Q: What does RPBE give for Mo1 P1 (space group P-6m2) (WC-type phase, under pure shear stress on (0001) along [1-100]) (remark: the same calculation in r2SCAN missed its lab check)?
A: The ideal shear strength (first peak of the true stress) is 19.8 GPa.

Q: What does r²SCAN + T-matrix and Boltzmann transport give for Mn on In's site in ZnInGaO4 (space group R3m) (ordered model, charge +1, 3 unpaired electrons, no free-carrier scattering, 1e20 defects/cm³, averaged over directions) (remark: this method missed its lab check on dopants that give free carriers; the defect's scattering is probably a little low; leaves out scattering by the defect's spin or reorientation; the change in the bonds probably reaches beyond the atoms calculated; the real, disordered material conducts heat much less well)?
A: The lattice thermal conductivity at 300 K (free paths limited by boundaries to 20 nm) is 5.23 W/(m K), the lattice thermal conductivity at 300 K (free paths limited by boundaries to 100 nm) is 9.11 W/(m K) and the lattice thermal conductivity at 300 K (free paths limited by boundaries to 1000 nm) is 15.2 W/(m K).

Task: estimate the r²SCAN result for the N1 Ta1(0001) surface (space group P-62m) (ε-phase structure, 17.5 Å slab, relaxed in the 1×1 cell, a cut that shares one atomic plane's atoms between the two sides, with N outermost on one side and Ta and N on the other, on the side cut with N outermost, for the Ta atom 1.22 Å below the outermost atom) (remark: r2SCAN probably overstates the clean faces' magnetism).
Answer: outward displacement from the bulk site 0.03 Å, lateral displacement from the bulk site 0.05 Å, Bader charge 1.49 e, shortest Ta-N distance 1.911 Å and atomic magnetic moment 0.21 μB

Q: What does HISS give for a regular N atom near the interface of Si3N4 on Si(001) (2.0 Å into the amorphous Si3N4 from interface 2, total charge +1, reaction: H in a bond of the channel → H on the interface's N) (remark: one path at one site in one model; not checked against measurements)?
A: The forward barrier is 2.33 eV, the reverse barrier is 2.05 eV and the reaction energy (final less initial state) is 0.28 eV.

Task: estimate the r²SCAN result for an O atom (bonded to 2 Ga; to 3 Ga without the defect; 3.92 Å from the defect) at an O vacancy holding one H (charge -1; as H on metal; the missing O was bonded to 2 Ga and 2 Zn; nearest metals Zn at 1.6 Å, Ga at 1.8 Å, Ga at 2.1 Å, Zn at 2.2 Å and Ga at 3.2 Å) in amorphous Ga-Zn oxide (Ga:Zn = 5:1) (remark: not checked against measurements; a learned potential made the glass; metals trap two of the electrons; without the cell's charged background, about 0.2 eV higher per unit of positive charge; with the core hole its sign may differ).
Answer: initial-state O 1s binding-energy shift (relative to its element's mean in the defect-free film) -0.45 eV and initial-state O 1s binding-energy shift (relative to the same atom without the defect) -0.21 eV

Q: What does DD-PBE0 on HSE06 geometries give for a pair made of Ti on the Hf site and Al on the Hf site in ordered Hf0.5Zr0.5O2 (space group Pc) (polar orthorhombic phase, Hf and Zr in alternate (001) planes, charge 0, spin 1/2, about C1 symmetry, nucleus: Al with 6 O at 1.87 to 2.02 Å, part of the defect, 1.87 Å from the atom with the most spin) (remark: a lower, rearranged state exists)?
A: The quadrupole coupling eQVzz/h of ²⁷Al is -5.22 MHz and the net spin on the atom (in its Voronoi cell) is -0.009 electrons.

Task: estimate the RPBE//rev-vdW-DF2 result for the reaction Ru(chd)(cymene)* → Ru(chd)(cyclo[C(C(CH3)2)CHCHC(CH3)CHCH])* + H* on ruthenium(0001) covered beforehand with 5.7 CO per nm² (1.59 nm² cell, chd: 1,3-cyclohexadiene, cymene: p-cymene) (remark: the reactant is unbound in this method, so this means little).
Answer: activation barrier from the adsorbed reactant 0.99 eV

Q: What does r²SCAN+rVV10 on rev-vdW-DF2 geometries give for an ordered monolayer of the amine C12H27N (R-NH2 → RNH2*, R = dodecyl) on bare tetragonal SrTiO3(001), SrO-ended (surface density 4.95 molecules per nm², 3 in each cell) (remark: this kind of calculation missed its lab check; such changes were mostly too negative)?
A: The change in work function on coating (the step in the vacuum level, with no band bending) is -0.35 eV.

Q: What does GGA-PBEsol give for the band of the O-H stretch of OH bonded to two Hf (one mode per cell) at the reacting site before the step O-H* + O-HfCl3* → (O)2HfCl2* + HCl (earlier: HfCl4 binds at O-H and loses Cl as HCl; one surface proton had also moved) on hydroxylated m-HfO2(001) surface at a bridging OH coverage of 7.6 nm⁻² (1.1 nm² per periodic cell) (remark: such values missed their lab check in r2SCAN+rVV10)?
A: The harmonic wavenumber is 3726 cm-1.

Task: estimate the DD-PBE0 on HSE06 geometries result for Os on the Mg site in Mg1 O1 (charge +2, spin 1, about D4h symmetry, nucleus: O with 6 Mg at 2.09 to 2.13 Å, 3.62 Å from the atom with the most spin, mean of 8 alike).
Answer: isotropic ¹⁷O hyperfine coupling a -0.09 MHz, axial ¹⁷O hyperfine coupling b (A∥ = a + 2b) -0.17 MHz, quadrupole coupling eQVzz/h of ¹⁷O 0.07 MHz and net spin on the atom (in its Voronoi cell) 0.000 electrons

Q: What does HSE give for interstitial H near the interface of pseudomorphic Al0.5Ga0.5N on GaN(0001) (2.7 Å into the GaN from interface 1, the Ga face, (0001), of GaN against Al0.5Ga0.5N, bonded to 1 N at charge +1, bonded to 3 Ga at charge -1, Fermi level at the VBM of GaN, against H2 molecules) (remark: one site in one model; its depth differs with its charge; not checked against measurements)?
A: The formation energy (charge -1) is 5.01 eV.

Q: What does r²SCAN+rVV10 on rev-vdW-DF2 geometries give for an ordered monolayer of the phosphonic acid C10H6F17O3P (R-PO(OH)2 → RPO3H* + ½ H2, R = 1H,1H,2H,2H-perfluorodecyl) on bare (110) surface of RuAl (surface density 2.28 molecules per nm², 2 in each cell) (remark: not checked against measurements; r2SCAN+rVV10's magnetism here may be an artefact)?
A: The reaction energy per molecule (from the uncoated surface and the gas, negative if favourable) is -2.59 eV and the work function of the uncoated surface is 4.82 eV.

Q: What does binary-encounter-Bethe (BEB) theory on G0W0 levels//ωB97X-D3(BJ) give for gaseous ZnMe2(PMe3) (name: dimethyl(trimethylphosphine)zinc) (remark: not checked against measurements)?
A: The total electron-impact ionization cross section at 10 eV is 0.530 Å², the total electron-impact ionization cross section at 12 eV is 1.29 Å², the total electron-impact ionization cross section at 15 eV is 3.65 Å², the total electron-impact ionization cross section at 20 eV is 8.59 Å², the total electron-impact ionization cross section at 30 eV is 15.7 Å² and the total electron-impact ionization cross section at 50 eV is 21.4 Å².

Task: estimate the r²SCAN result for V migration by the interstitial mechanism in BN (space group F-43m) (path: the lowest for long-range travel, charge +2) (remark: a change of spin could lower the barrier; a rival form or path lies close; a doubtful electronic state; not checked against measurements).
Answer: migration barrier at a hydrostatic volume change of -1.5% 2.111 eV, migration barrier at a hydrostatic volume change of +1.5% 2.225 eV, migration barrier at +2% biaxial strain in the (001) plane in the most favourable orientation 2.237 eV and migration barrier at -1% strain under uniaxial stress along [110] in the most favourable orientation 2.158 eV

Task: estimate the HSE result for K on the Mg site in normal spinel MgAl2O4.
Answer: distance from the K atom to its nearest neighbour, O (charge +3) 2.20 Å, displacement of the K atom from the lattice site (charge +3) 0.01 Å, distance from the K atom to its nearest neighbour, O (charge +2) 2.30 Å, displacement of the K atom from the lattice site (charge +2) 0.55 Å, distance from the K atom to its nearest neighbour, O (charge +1) 2.17 Å and displacement of the K atom from the lattice site (charge +1) 0.15 Å

Task: estimate the transition-state theory with Eckart tunneling on ωB97M-V//ωB97X-D3(BJ) result for the gas-phase ligand exchange Ti(CH3)2Cp2 + SiH2Cl2 → Ti(CH3)Cp2Cl + SiH2ClCH3 (remark: not checked against measurements; part of the path wasn't followed, so the barrier may be higher).
Answer: log10 of the rate constant in cm³ molecule⁻¹ s⁻¹ (100 °C, high-pressure limit) -23.1, log10 of the rate constant in cm³ molecule⁻¹ s⁻¹ (200 °C, high-pressure limit) -21.5, log10 of the rate constant in cm³ molecule⁻¹ s⁻¹ (300 °C, high-pressure limit) -20.5 and log10 of the rate constant in cm³ molecule⁻¹ s⁻¹ (400 °C, high-pressure limit) -19.7